First-principles data

HISS gives WVO4 (Pmn21, #31) (remark: doubtful: it relaxed to a cell whose proportions differ from the given one's by over 8%) a net moment of 0.50 μB per atom.
HSE06+D3(BJ) gives GeTiSe3 (R-3) (at 4.5 GPa) (remark: doubtful: a missing or small moment may come from starting with too little spin, or none) a net moment of 0.00 μB per atom.